Computed values

With DFT-r2SCAN, we obtain for Cu₃SbTe₄ (No. 121) (remark: doubtful: it includes the strain energy of another functional's geometry) a formation energy of -0.10 eV per atom.
With PET-OMat-S (machine-learned potential), we obtain for the (100) surface of CoPt2Ni (I4/mmm) (7.5 Å film) a surface energy of 2.12 J/m².